formula	case	method	remark	result
Ga–N bond cleavage in GaCl2(H2O)-NH2 (a cluster model of GaN) by HCl in aqueous solution	3 extra explicit H2O, [preassociated etchant] = 1 M, via initial coordination of the entering group to the metal	LC-ωPBE-D3(BJ)/SMD//B3LYP-D4	this method missed its lab check; the metal has fewer neighbors than in many solids, so may react far more easily than its film; the metal may hold too few waters; ωB97M-V's barriers on metals are below measured ones	largest free energy barrier at 25 °C measured from the reactants or any preceding minimum 54.3 kJ mol⁻¹; log10(k_Eyring/s⁻¹) per bond at 25 °C with 1 mol/L pre-associated etchant 3.3
Mo((CH3)3CNH2)N adsorbed on Mo/N-terminated β-Mo2N(001)	-	rev-vdW-DF2	-	shortest adsorbate-surface Mo-Mo bond length 2.43 Å; shortest interfacial Mo–N bond, adsorbate Mo to surface N 2.62 Å; shortest interfacial N–Mo bond, adsorbate N to surface Mo 2.10 Å; C–C bond length in the adsorbate 1.53 Å; longest Mo-N bond length in the adsorbate 2.23 Å; intra-adsorbate C–N bond length 1.51 Å
amorphous Si3N4 with 4.3 NH2 and 4.3 NH per nm²	HfCl4 adsorbed on a full inhibitor layer of pivalic acid (bound by tBuCOOH + NH2* → C5H9O2* + NH3; 3.4 per nm²), less one molecule per cell,, 1.16 nm² cell, gas at 10 Pa	transition-state theory on optB88-vdW//r2SCAN+rVV10	not checked against measurements; one patch of a glass that a learned potential made; the slab has a lower form; with estimated vibrations	common logarithm of the fraction of sites occupied by the intact molecule at equilibrium at 250 °C, disregarding reactions -1.7
am-InGaZnO4	O atom (bonded to 2 In, 1 Ga and 1 Zn at 1.88 to 2.17 Å), quenched, defect-free, sample ID 1	HSE06 on r2SCAN geometries	such values missed their lab check; a learned potential made the glass; the sign means little, as η is near 1	¹⁷O quadrupole coupling C_Q (eQV_zz/h) -1.92 MHz